Simulation summary

[DFT-r2SCAN] As vacancy near the interface of In0.5Ga0.5As strained in-plane to the InP(001) lattice, 0.8 angstroms inside the In0.5Ga0.5As from interface 1 (remark: one site in one model; shallow levels aren't counted): thermodynamically stable charge state for all Fermi levels in the In0.5Ga0.5As gap = 1 e
[DFT-r2SCAN] amorphous Ga-Zn-O with Ga:Zn = 2:1, O atom (bonded to 3 Ga; 2.52 Å from the defect) at interstitial H (charge -1; as H on metal; nearest metals Zn at 1.7 Å, Ga at 1.7 Å, Ga at 2.8 Å, Ga at 3.0 Å and Ga at 3.4 Å) (remark: not checked against measurements; a learned potential made the glass; usually not the lowest form at this charge; without the cell's charged background, about 0.2 eV higher per unit of positive charge; with the core hole its sign may differ): ΔE_B(O 1s, initial state) with respect to the pristine-film O average = 0.37 eV, O 1s BE shift (initial state only, same atom, defective minus pristine) = -0.27 eV